Calculated properties

Ti6Nb3NiPd2 (space group Cmmm, #65) (strained +1.12% in shear between [100] and [001]) was studied in DFT-PBEsol, where its density of states within about 0.4 eV of the Fermi level equals 1.014 states/eV per atom, its energy relative to the unstrained cell equals 0.384 meV/atom and its shear stress equals 0.717 GPa.
Within WC, HfNb3Si2C6 (space group P3m1, #156) is found to have a density of states within about 0.4 eV of the Fermi level of 0.397 states/eV per atom.